Computed values

1. NH on the bare cobalt (0001) surface, coverage 1.19 per nm², intact: r2SCAN+rVV10 shortest interfacial N-Co bond, adsorbate N to substrate Co 1.86 Å, largest change in N-H bond length on adsorption -0.025 Å